{"formula": "orthorhombic Ca3SnH2", "sg": "Cmcm", "xc": "r²SCAN", "density [g/cm³]": 3.04, "formation energy ΔE_cp relative to the most competing phases [meV atom⁻¹]": -29, "cohesive energy per atom [eV/atom]": 3.11}
{"formula": "orthorhombic Li4Ba3Bi4", "sg": "Immm", "case": "(0 1 1) surface", "xc": "r2SCAN+rVV10", "specific surface energy [J/m^2]": 0.65}